| Formula | Symmetry | Functional | Calculated bandgap energy [eV] |
|---|---|---|---|
| LuSi$_{2}$TaO$_{8}$ | I$\bar{4}$m2 | PBE0@PBE | 6.30 |
| Ti$_{3}$NbAl$_{2}$C$_{2}$ | P$\bar{6}$m2 | LDA | 0.00 |